Simulation summary

With r2SCAN, we obtain for CuBe6 (R-3) a modulus of rigidity of 93 GPa and a Young modulus of 228 GPa. With r2SCAN, we obtain for Ag4CdP12 (P21/c) a modulus of rigidity of 29 GPa and a Young modulus of 77 GPa. With r2SCAN, we obtain for LaSiO (P-3m1) a modulus of rigidity of 28 GPa and a Young modulus of 75 GPa. Calculations on CuMg2AlSe4 (I-42m) with r2SCAN yield a modulus of rigidity of 22 GPa and a Young modulus of 59 GPa. With r2SCAN+rVV10, we obtain for K3InSb2 (Ibam) a modulus of rigidity of 7 GPa and a Young modulus of 18 GPa. Calculations on CeTiO4 (I41/amd) with r2SCAN+U yield a modulus of rigidity of 50 GPa and a Young modulus of 137 GPa. Calculations on calcium tetraborate (Pmn21) with r2SCAN yield a modulus of rigidity of 124 GPa and a Young modulus of 288 GPa. With r2SCAN, we obtain for LiLaMg2 (Fm-3m) a modulus of rigidity of 13 GPa and a Young modulus of 34 GPa. Calculations on Zr2TiO6 (P21/c) with r2SCAN yield a modulus of rigidity of 72 GPa and a Young modulus of 191 GPa. Calculations on ErGaO3 (Pnma) with r2SCAN yield a modulus of rigidity of 97 GPa and a Young modulus of 252 GPa. Calculations on YNb3O6 (Cm) with r2SCAN yield a modulus of rigidity of 67 GPa and a Young modulus of 170 GPa. Calculations on LiGe3N4 (Aea2) with r2SCAN+rVV10 yield a modulus of rigidity of 86 GPa and a Young modulus of 212 GPa.